DFT results

We ran DFT (r2SCAN) on Zr$_3$Au$_2$Zn$_9$ (#71) and found that its reflectivity for light of wavelength 450 nm is 45 %, its reflectivity for light of wavelength 550 nm is 54 %, its reflectivity for light of wavelength 633 nm is 57 % and its reflectivity for light of wavelength 650 nm is 57 %. We ran DFT (r2SCAN) on A15 Cr$_3$Si and found that its reflectivity for light of wavelength 450 nm is 62 %, its reflectivity for light of wavelength 550 nm is 61 %, its reflectivity for light of wavelength 633 nm is 62 % and its reflectivity for light of wavelength 650 nm is 62 %. We ran r²SCAN+rVV10 on Pd2PtSe6 (C2/m) and found that its reflectivity for light of wavelength 450 nm is 52 %, its reflectivity for light of wavelength 550 nm is 49 %, its reflectivity for light of wavelength 633 nm is 51 % and its reflectivity for light of wavelength 650 nm is 51 %. When Ca$_2$AgAl$_4$Si$_3$ (#115) is calculated with DFT (r2SCAN), the reflectivity for light of wavelength 450 nm is 58 %, the reflectivity for light of wavelength 550 nm is 52 %, the reflectivity for light of wavelength 633 nm is 56 % and the reflectivity for light of wavelength 650 nm is 57 %. We ran r²SCAN+rVV10 on Ba$_2$LaYSe$_4$ (#10) and found that its reflectivity for light of wavelength 450 nm is 10 %, its reflectivity for light of wavelength 550 nm is 5 %, its reflectivity for light of wavelength 633 nm is 10 % and its reflectivity for light of wavelength 650 nm is 11 %. When In$_2$Hf$_3$S$_6$ (#12) is calculated with DFT (r2SCAN), the reflectivity for light of wavelength 450 nm is 34 %, the reflectivity for light of wavelength 550 nm is 24 %, the reflectivity for light of wavelength 633 nm is 24 % and the reflectivity for light of wavelength 650 nm is 25 %. When Sc$_2$Rh$_5$GeSi$_2$ (#127) is calculated with DFT (r2SCAN), the reflectivity for light of wavelength 450 nm is 44 %, the reflectivity for light of wavelength 550 nm is 48 %, the reflectivity for light of wavelength 633 nm is 51 % and the reflectivity for light of wavelength 650 nm is 51 %. When LuNiAl (P-62m) is calculated with DFT (r2SCAN), the reflectivity for light of wavelength 450 nm is 54 %, the reflectivity for light of wavelength 550 nm is 53 %, the reflectivity for light of wavelength 633 nm is 49 % and the reflectivity for light of wavelength 650 nm is 48 %. When PtSbS$_4$ (#12) is calculated with r²SCAN+rVV10, the reflectivity for light of wavelength 450 nm is 42 %, the reflectivity for light of wavelength 550 nm is 38 %, the reflectivity for light of wavelength 633 nm is 34 % and the reflectivity for light of wavelength 650 nm is 34 %. We ran DFT (r2SCAN) on SrMgPdZn$_2$ (#44) and found that its reflectivity for light of wavelength 450 nm is 65 %, its reflectivity for light of wavelength 550 nm is 77 %, its reflectivity for light of wavelength 633 nm is 78 % and its reflectivity for light of wavelength 650 nm is 79 %. We ran r²SCAN+rVV10 on Ba$_4$AuSe$_3$ (#221) and found that its reflectivity for light of wavelength 450 nm is 23 %, its reflectivity for light of wavelength 550 nm is 18 %, its reflectivity for light of wavelength 633 nm is 16 % and its reflectivity for light of wavelength 650 nm is 16 %. We ran DFT (r2SCAN) on V$_6$RuGe (#200) and found that its reflectivity for light of wavelength 450 nm is 60 %, its reflectivity for light of wavelength 550 nm is 64 %, its reflectivity for light of wavelength 633 nm is 64 % and its reflectivity for light of wavelength 650 nm is 66 %. We ran DFT (r2SCAN) on ScRh$_6$Ir (#123) and found that its reflectivity for light of wavelength 450 nm is 69 %, its reflectivity for light of wavelength 550 nm is 76 %, its reflectivity for light of wavelength 633 nm is 77 % and its reflectivity for light of wavelength 650 nm is 76 %. When LaPd$_5$In$_2$ (#71) is calculated with DFT (r2SCAN), the reflectivity for light of wavelength 450 nm is 50 %, the reflectivity for light of wavelength 550 nm is 52 %, the reflectivity for light of wavelength 633 nm is 52 % and the reflectivity for light of wavelength 650 nm is 52 %. We ran r²SCAN+rVV10 on PtAsS$_4$ (#12) and found that its reflectivity for light of wavelength 450 nm is 42 %, its reflectivity for light of wavelength 550 nm is 37 %, its reflectivity for light of wavelength 633 nm is 30 % and its reflectivity for light of wavelength 650 nm is 30 %. When Sc$_2$IO$_6$ (#136) is calculated with DFT (r2SCAN), the reflectivity for light of wavelength 450 nm is 22 %, the reflectivity for light of wavelength 550 nm is 17 %, the reflectivity for light of wavelength 633 nm is 15 % and the reflectivity for light of wavelength 650 nm is 14 %. We ran DFT (r2SCAN) on Sc$_2$Mg$_2$Cu$_2$AuZn (#115) and found that its reflectivity for light of wavelength 450 nm is 38 %, its reflectivity for light of wavelength 550 nm is 45 %, its reflectivity for light of wavelength 633 nm is 60 % and its reflectivity for light of wavelength 650 nm is 63 %. When MgZrRh (#62) is calculated with DFT (r2SCAN), the reflectivity for light of wavelength 450 nm is 47 %, the reflectivity for light of wavelength 550 nm is 50 %, the reflectivity for light of wavelength 633 nm is 48 % and the reflectivity for light of wavelength 650 nm is 49 %. We ran DFT (r2SCAN) on Ta$_2$CrCo$_3$ (#166) and found that its reflectivity for light of wavelength 450 nm is 60 %, its reflectivity for light of wavelength 550 nm is 60 %, its reflectivity for light of wavelength 633 nm is 61 % and its reflectivity for light of wavelength 650 nm is 61 %. We ran DFT (r2SCAN) on ScFe$_2$Al$_4$ (#139) and found that its reflectivity for light of wavelength 450 nm is 46 %, its reflectivity for light of wavelength 550 nm is 48 %, its reflectivity for light of wavelength 633 nm is 48 % and its reflectivity for light of wavelength 650 nm is 49 %. We ran DFT (r2SCAN) on SrCu2Al2 (I4/mmm) and found that its reflectivity for light of wavelength 450 nm is 58 %, its reflectivity for light of wavelength 550 nm is 66 %, its reflectivity for light of wavelength 633 nm is 71 % and its reflectivity for light of wavelength 650 nm is 72 %. We ran DFT (r2SCAN) on W3Mo5 (Cmmm) and found that its reflectivity for light of wavelength 450 nm is 58 %, its reflectivity for light of wavelength 550 nm is 57 %, its reflectivity for light of wavelength 633 nm is 56 % and its reflectivity for light of wavelength 650 nm is 57 %. When Mg$_8$Pd$_2$Al (#12) is calculated with DFT (r2SCAN), the reflectivity for light of wavelength 450 nm is 84 %, the reflectivity for light of wavelength 550 nm is 84 %, the reflectivity for light of wavelength 633 nm is 84 % and the reflectivity for light of wavelength 650 nm is 84 %. When SrNi$_4$Sb$_{12}$ (#204) is calculated with DFT (r2SCAN), the reflectivity for light of wavelength 450 nm is 57 %, the reflectivity for light of wavelength 550 nm is 58 %, the reflectivity for light of wavelength 633 nm is 57 % and the reflectivity for light of wavelength 650 nm is 57 %. We ran DFT (r2SCAN) on FeSi-type MnSi and found that its reflectivity for light of wavelength 450 nm is 45 %, its reflectivity for light of wavelength 550 nm is 47 %, its reflectivity for light of wavelength 633 nm is 46 % and its reflectivity for light of wavelength 650 nm is 45 %. We ran DFT (r2SCAN) on Y$_2$ZnAl$_2$ (#127) and found that its reflectivity for light of wavelength 450 nm is 52 %, its reflectivity for light of wavelength 550 nm is 54 %, its reflectivity for light of wavelength 633 nm is 53 % and its reflectivity for light of wavelength 650 nm is 53 %. We ran DFT (r2SCAN) on Pd2Pt6In (C2/m) and found that its reflectivity for light of wavelength 450 nm is 64 %, its reflectivity for light of wavelength 550 nm is 69 %, its reflectivity for light of wavelength 633 nm is 72 % and its reflectivity for light of wavelength 650 nm is 72 %. When Hf$_2$MoB$_6$ (#191) is calculated with DFT (r2SCAN), the reflectivity for light of wavelength 450 nm is 44 %, the reflectivity for light of wavelength 550 nm is 44 %, the reflectivity for light of wavelength 633 nm is 52 % and the reflectivity for light of wavelength 650 nm is 54 %. We ran DFT (r2SCAN) on Ta$_2$Rh$_9$Cu (#123) and found that its reflectivity for light of wavelength 450 nm is 63 %, its reflectivity for light of wavelength 550 nm is 61 %, its reflectivity for light of wavelength 633 nm is 65 % and its reflectivity for light of wavelength 650 nm is 65 %. When FeCo (#227) is calculated with DFT (r2SCAN), the reflectivity for light of wavelength 450 nm is 54 %, the reflectivity for light of wavelength 550 nm is 59 %, the reflectivity for light of wavelength 633 nm is 61 % and the reflectivity for light of wavelength 650 nm is 60 %. We ran DFT (r2SCAN) on HfPd$_5$Si (#123) and found that its reflectivity for light of wavelength 450 nm is 62 %, its reflectivity for light of wavelength 550 nm is 58 %, its reflectivity for light of wavelength 633 nm is 56 % and its reflectivity for light of wavelength 650 nm is 55 %. We ran DFT (r2SCAN) on La3Cu2Ga4 (C2/m) and found that its reflectivity for light of wavelength 450 nm is 50 %, its reflectivity for light of wavelength 550 nm is 51 %, its reflectivity for light of wavelength 633 nm is 49 % and its reflectivity for light of wavelength 650 nm is 51 %.